Calculated properties

Compound, System, Method, Remark, ΔG(lower → upper point) at T = 25 °C using the barrier-determining pair from ωB97M-V [kJ/mol]
"aqueous cleavage of the Si-O bond of Si(OH)-O at a corner of the cube Si8O12, whose other corners bear H (a cluster model of SiO2) by water", "neat H₂O, associative path, 3 added explicit H₂O", B3LYP-D4/C-PCM, this method missed its lab check, 97.5
"Si–O bond scission in Si(OSiH3)2Cl-OSiH3, a molecular model of SiO2, via acidic hydrolysis with H3O⁺ in water", "3 additional explicit water molecules, 1 M etchant, associative mechanism", B3LYP-D4/C-PCM, "this method missed its lab check; a lower path may exist; probably too high, as the hydronium must stay beside the bond", 126.6
OH⁻-induced Si–H bond rupture in SiH(SiH3)2-H (a molecular model of silicon) in aqueous media, "no further explicit waters, etchant at 1 mol/L, associative path", B3LYP-D4/C-PCM, "this method missed its lab check; with so few waters the separated reactants lie too high, so the etchant seems too reactive", 43.8
"aq. H2O2 oxidation of InCl2(H2O)-AsH2 (In-As bond, InAs cluster model)", "stepwise oxidation mechanism, 3 additional explicit waters, etchant concentration 1 mol/L", B3LYP-D4/C-PCM, "this method missed its lab check; B3LYP-D4 and ωB97M-V disagree, so the saddle may be misplaced; the metal has fewer neighbors than in many solids, so may react far more easily than its film; the metal may hold too few waters; ωB97M-V's barriers on metals are below measured ones", 78.2